First-principles data

Compound  Case  Method  Remark  Quadrupole coupling C_Q of ¹¹⁵In [MHz]
InGaZnO₄ (amorphous, quench rate = 270 K/ps)  In atom (bonded to 5 O at 2.03 to 2.48 Å), defect-free, quenched sample 8  LAK on r²SCAN geometries  such values missed their lab check, which had only other elements; a learned potential made the glass  -219